Computed values

| crystal | symmetry | system | method | remark | result |
|---|---|---|---|---|---|
| gaseous CrCl3 | - | name: chromium trichloride | binary-encounter-Bethe (BEB) theory on Hartree-Fock orbitals with an ωB97M-V threshold | not checked against measurements; its ionization threshold is unsure; Hartree-Fock's electronic state may differ from DFT's | peak total electron-impact ionisation cross-section 11.6 Å²; electron energy E$_{max}$ at peak ionization cross section 74 eV |
| monoclinic ZrO$_2$ | - | substitutional Ce on the Zr site (CeZr) | r2SCAN with HSE06 band edges | a further charge may be stable; not checked against measurements | lowest charge state that is stable -1 e |
| TiF$_4$(g) + 4 SiH$_3$N(CH$_3$)$_2$(g) → TiSi$_2$(s) + 4 CH$_3$NCH$_2$(g) + 2 SiF$_2$(g) + 8 H$_2$(g) | - | - | rev-vdW-DF2 | this method missed its lab check, putting depositions too far uphill | ΔE$_{elec}$ of reaction 7.37 eV; thermodynamic driving force as ΔG of reaction at 200 °C, each gas at 1 bar 0.93 eV; thermodynamic driving force as ΔG of reaction at 300 °C, each gas at 1 bar -0.20 eV; thermodynamic driving force as ΔG of reaction at 400 °C, each gas at 1 bar -1.34 eV |
| non-crystalline In-Zn oxide of metal composition In:Zn = 1:3 | - | Zn atom (bonded to 4 O; 2.41 Å from the defect) at interstitial H (charge +1; as a hydroxyl; nearest metals Zn at 2.3 Å, Zn at 2.4 Å, Zn at 2.5 Å, Zn at 2.6 Å and Zn at 2.7 Å) | r2SCAN meta-GGA | not checked against measurements; a learned potential made the glass; without the cell's charged background, about 0.2 eV higher per unit of positive charge; with the core hole its sign may differ | initial-state contribution to the Zn 1s binding energy shift from the average over Zn atoms in the defect-free film -0.15 eV; Zn 1s binding energy shift in the initial-state approximation, relative to the same atom without the defect 0.40 eV |
| amorphous HfO2 with 6.7 OH per nm² | - | reaction [C4H10O3Si]H* + HfCp(NMe2)3 → [C4H10O3Si]Hf(C5H5)(NMe2)2* + HNMe2 (HfCp(NMe2)3 = (cyclopentadienyl)tris(dimethylamido)hafnium) at a full inhibitor layer of butyltrihydroxysilane (bound by Si(nBu)(OH)3 + OH* → SiC4H11O3* + H2O; 4.2 per nm²), 1.19 nm² cell, gas at 10 Pa | transition-state theory on HSE06-D3(BJ)//r2SCAN+rVV10 | not checked against measurements; from a constrained structure, not a true saddle; one patch of a glass that a learned potential made; the reference layer relaxed to a lower form; the separated products may be too high; with estimated vibrations | log10(net TOF / s⁻¹) at 150 °C, without competing reactions -6.2; log10(net TOF / s⁻¹) at 250 °C, without competing reactions -6.4; log10(net TOF / s⁻¹) at 350 °C, without competing reactions -6.5 |
| low-density non-crystalline InGaZnO$_4$ (mass density 4.75 g/cm³) | - | Ga atom (bonded to 4 O; 3.60 Å from the defect) at interstitial H (charge -1; as H on metal; nearest metals Ga at 1.6 Å, In at 2.3 Å, Zn at 2.7 Å, Ga at 3.0 Å and Ga at 3.0 Å) | LAK on r2SCAN geometries | such values missed their lab check; a learned potential made the glass; usually not the lowest form at this charge; includes a lasting rearrangement of the glass; the sign means little, as η is near 1 | C_Q (e²qQ/h) of ⁷¹Ga 14.8 MHz |
| Ir | No. 225 | vanadium replacing iridium at the pure edge (1/2)⟨110⟩ dislocation, 1/2⟨110⟩(111) slip system, dislocation line along ⟨112⟩, one defect every 9.4 Å along the dislocation | RPBE on PBEsol geometries | the same calculation in r2SCAN missed its lab check in other metals | defect–dislocation interaction energy, with attraction counted as positive 0.23 eV |
| gaseous Ru(N2)⁻ | - | doublet, anion of: (dinitrogen)ruthenium | ωB97M-V//ωB97X-D3(BJ) | spin-contaminated | ΔE$_{elec}$ (quartet − doublet) 0.33 eV |
| OH-terminated wurtzite ZnO(0001) (5.6 bridging OH nm⁻²) | - | loss peak (mostly the O-H stretch of OH bonded to three Zn) in the infrared difference spectrum (after less before, reacting groups only, field normal to the surface, 20 cm-1 line width) of the step O-H* + MoO2Cl2 → O-MoO2Cl* + HCl, 1.1 nm² supercell | r2SCAN+rVV10 | not checked against measurements; the slab has an unscreened polarization field; the product may have lower forms | loss of infrared intensity per cell, expressed as that of a single line of equal height 2.6 km/mol |
| decomposition step of surface-bound cyclic CH(O)CHCHCHCHCH to cyclic CCHCH(O)CHCHCH plus adsorbed H on Rh(211) | - | - | RPBE//rev-vdW-DF2 | - | transition-state energy relative to the adsorbed reactant 0.90 eV |
| fluorinated β-Ga$_2$O$_3$(010) with 11.6 F/nm² | - | ligand transfer F* + AlCl(CH3)2 → CH3* + AlFCl(CH3), which hands CH3 to a top Ga atom (originally bonded to 3 F and 2 O), surface unit cell of 1.37 nm² | r2SCAN+rVV10 | the surface is metastable, as it has a lower form | new carbon–gallium bond length in the product 1.92 Å |
| acetone adsorbed on Ru(0001), with a full layer of H in fcc hollows | - | coverage 0.99 per nm², reacted: C3H7O (with H from the surface, on Ru) | r2SCAN+rVV10 | not checked against measurements; other products may be lower | ΔE$_{ads}$, reactive, from the gas phase (exothermic < 0) -0.99 eV |
| SiH$_4$ adsorbate on a clean GaN(10$\bar{1}$0) substrate | - | 1.01 intact molecules per nm² | r2SCAN+rVV10 | not checked against measurements; at best metastable, as a reacted form is lower in r2SCAN+rVV10 | energy of adsorption, negative when adsorption is favorable -0.50 eV |
| [CrO$_2$(O$_2$)(H$_2$O)] dissolved in water | - | roughly trigonal bipyramidal, singlet, ligand bound by 2 O; ligand, in any protonation state: peroxide | ωB97M-V/SMD//B3LYP-D4 with no outer waters | - | IAO-derived charge on the chromium atom 1.43 e; net charge on the O$_2$ ligand from IAO population analysis -0.72 e; net charge on the water ligand from IAO population analysis 0.25 e; average net charge per oxo ligand from IAO population analysis -0.48 e; q$_{IAO}$(most positive H) 0.460 e |
| gaseous Mo(CO)4(NH3)⁺ | - | doublet, cation of: amminetetracarbonylmolybdenum | ωB97X-D3(BJ) | - | shortest distance from the central molybdenum atom to a ligand carbon atom 1.996 Å; longest centre–ligand distance r$_{max}$(Mo–C) 2.091 Å; Mo–N interatomic distance 2.275 Å; smallest C–Mo–C bond angle 85 degrees; largest carbon–molybdenum–carbon bond angle 180 degrees; smallest angle subtended at molybdenum by its carbon and nitrogen neighbours 90 degrees |
| a-In-Zn-O (In:Zn = 1:1) containing an H_i defect | - | model 3 (162 atoms/cell) | HSE06 (relaxed in HSE06) | a learned potential made the glass; the activation energy is too high, to judge by measurements | long-range migration barrier from the lowest-energy site, charge state +1 1.14 eV |
| non-crystalline In-Ga oxide of metal composition In:Ga = 1:1 | - | In atom (bonded to 6 O at 2.12 to 2.37 Å), defect-free, melt-quenched sample 4 | r2SCAN with semicore states | such values missed their lab check, which had only other elements; a learned potential made the glass | ¹¹⁵In NMR quadrupolar coupling parameter C_Q -187 MHz |
| NiCp2 adsorbed on amorphous Al2O3 with 7.2 OH per nm² | - | 0.90 intact molecules per nm² | r2SCAN+rVV10 | one small patch, and a learned potential made the glass; the surface is metastable, as it has a lower form | shortest non-bonded adsorbate C to surface H distance 2.47 Å; largest Δd(Ni-C) on adsorption 0.021 Å |
| ZnTe | F-43m | Cl on Te's site at the intrinsic stacking fault on (111), charge +1 | r2SCAN meta-GGA | - | net atomic charge of Cl from Bader analysis, site nearest the fault plane -0.69 e; shortest interatomic distance from Cl at the site adjacent to the fault plane (closest site) 2.591 Å; net atomic charge of Cl from Bader analysis, far from the fault -0.69 e; nearest-neighbor distance of Cl far from the fault 2.604 Å |
| pair of neutral Ar and W atoms in vacuum | - | lowest state found, φ defined by V(r) = (Z_1Z_2e²/4πε_0r)φ(r) | scalar-relativistic r2SCAN | not checked against measurements; lacks spin-orbit coupling, which matters here | interatomic screening function at 1.6 Å separation 0.00106; interatomic screening function at 1.8 Å separation 0.000549; interatomic screening function at 2 Å separation 0.000308; interatomic screening function at 2.2 Å separation 0.000174; interatomic screening function at 2.4 Å separation 9.52e-05; interatomic screening function at 2.6 Å separation 5.27e-05 |
| reaction Al(CH3)3* → Al(CH3)2* + CH3* on Al/Ni-terminated NiAl(110) precovered with 2.4 acac per nm² | - | 1.64 nm² cell, acac: acetylacetonate | rev-vdW-DF2 | this method missed its lab check on clean surfaces' barriers; the clean surface's cell may differ in width | transition-state destabilization relative to the clean surface, both energies referenced to the gas (positive = less stable) 0.45 eV |
| interstitial H near the interface of amorphous HfO2 on amorphous SiO2 | - | 0.8 Å into the amorphous SiO2 from interface 1, bonded to 1 O at charge +1, bonded to 1 Hf at charge -1, Fermi level at the VBM of amorphous HfO2, against H2 molecules | HSE06 hybrid DFT | one site in one model; the H stays a proton, with its electrons on the stack's own atoms; not converged with the cell's size; not checked against measurements | E$_{form}$(q = 0) 1.88 eV |
| polar orthorhombic (Pca21) Hf0.5Zr0.5O2 with Tm on 18.8% of the cation sites and compensating vacancies on 4.69% of the O sites | - | stress-free, one quasi-random Hf13Zr13Tm6O61 cell | r2SCAN+rVV10 | not checked against measurements; the polar phase is strongly distorted | B$_H$ 214 GPa; shear modulus (Voigt–Reuss–Hill average) 90 GPa |
| diamond cubic Si | - | Te on a lattice site (TeSi), [defect] = 1×10²⁰ cm⁻³, q = +2, ignoring scattering from mobile carriers | r2SCAN + T-matrix and Boltzmann transport | this method missed its lab check on dopants that give free carriers | ⟨τ$_{ph}$-def⁻¹⟩ at 1 THz (mass difference only) 0.40 ns⁻¹; ⟨τ$_{ph}$-def⁻¹⟩ at 1.5 THz (mass difference only) 2.8 ns⁻¹; ⟨τ$_{ph}$-def⁻¹⟩ at 2 THz (mass difference only) 17 ns⁻¹; ⟨τ$_{ph}$-def⁻¹⟩ at 3 THz (mass difference only) 330 ns⁻¹; ⟨τ$_{ph}$-def⁻¹⟩ at 4 THz (mass difference only) 88 ns⁻¹; ⟨τ$_{ph}$-def⁻¹⟩ at 6 THz (mass difference only) 63 ns⁻¹ |
| formation of the Os(OH)$_3$⁺/OH⁻ ion pair in electron collisions with free Os(OH)$_4$ molecules | - | - | r2SCAN-D4//ωB97X-D3(BJ) | not checked against measurements; a ground state's spin is unsure | thermodynamic threshold energy at 0 K 9.32 eV |
| C substituting for Si at the coincidence interface of tetragonal MoSi2(110) with Si-terminated 3C-SiC(111) | - | most compressed Si site substituted (one solute per 0.71 nm²), 4:9 commensurate cells, misorientation 0.1°, SiC strains -2% and -2.3% | r2SCAN meta-GGA | not checked against measurements; an idealized interface, with no sites tried inside the SiC; a lower, rearranged form isn't counted | impurity segregation energy with respect to a substitutional lattice site in bulk MoSi$_2$ (negative if bound) -0.36 eV |
| Cu$_2$O(100) surface bearing 5.6 bridging OH groups per nm², representing the native oxide of copper | - | HfCl4 adsorbed on a full inhibitor layer of 3-hexyne (bound by hexyne + H* → C6H11*; 2.8 per nm²), less one molecule per cell,, 1.43 nm² surface unit cell | HSE06-D3(BJ)//r2SCAN+rVV10 | not checked against measurements; includes a rearrangement of the surface | non-dissociative adsorption energy (negative if bound) -1.20 eV |
| clean (100)-oriented TiN surface | - | bis(ethylcyclopentadienyl)ruthenium adsorbed on a full inhibitor layer of 1-hexyne (bound by BuCCH → C6H9* + ½ H2; 5.6 per nm²), 1.78 nm² surface unit cell | transition-state theory on optB88-vdW//r2SCAN+rVV10 | not checked against measurements; with estimated vibrations | log10 k$_{des}$ (k$_{des}$ in s⁻¹) for desorption of the intact molecule at 150 °C 11.0; log10 k$_{des}$ (k$_{des}$ in s⁻¹) for desorption of the intact molecule at 250 °C 12.4 |
| CuCl$_2$(s) | C2/m | etch reaction CuCl2(s) + Hhfac(g) → CuCl(hfac)(g) + HCl(g) | r2SCAN+rVV10 | - | energy change of the overall reaction per etched atom 1.62 eV |
| surface of dried amorphous SiO$_2$, with exposed Si atoms under strain and 1.4 free OH per square nanometre | - | F atom (in C5HF6O2; bonded to C; one of 6 alike) of reacted hexafluoroacetylacetone (enol) (split into C5HF6O2 (on Si) and H (on O)), surface concentration Γ = 0.69 nm⁻² | HSE06 ΔSCF on r2SCAN+rVV10 geometries | its lab check passed, but had no case like this; one small patch, and a learned potential made the glass; the surface is metastable, as it has a lower form; other products may be lower | E$_B$(F 1s) (adsorbate-free surface E$_{vac}$ = 0, calibrated to one experimental line) 693.88 eV |
| SiMe3(NHSiMe3) adsorbed on bare Mo(110) | - | 0.89 intact molecules per nm² | r2SCAN+rVV10 | - | net atoms-in-molecules (Bader) charge on the adsorbate -0.17 e; adsorbate-induced work-function shift, Δφ -1.41 eV |
| an isolated pair of neutral Kr and Ir atoms | - | lowest electronic state found, relative to the separate atoms | scalar-relativistic PBE0 | not checked against measurements | V(r = 0.35 Å) 9432.5 eV; V(r = 0.4 Å) 6487.7 eV; V(r = 0.45 Å) 4574.6 eV; V(r = 0.5 Å) 3254.2 eV; V(r = 0.6 Å) 1714.4 eV; V(r = 0.7 Å) 978.9 eV |